Simulation summary

We ran r²SCAN on KP3Rh5 (P4/nmm, #129) and found that its theoretical density is 6.55 g/cm3, its E_compound − E_competing phases is 13 meV/atom, its E_coh is 5.04 eV per atom and its Fermi-level density of states is 0.40 per eV per atom.

We ran r²SCAN on an AlLi4O2(0001) slab (R-3m, #166) and found that its E_surf is 0.8 J/m2.

When Zr3C2 (P-3m1) is calculated with r²SCAN+rVV10, the net magnetization is 0.0 μB/atom.

When O8SnTi3 (P2, #3) is calculated with r²SCAN+rVV10, the atomic volume is 11 Å^3/atom.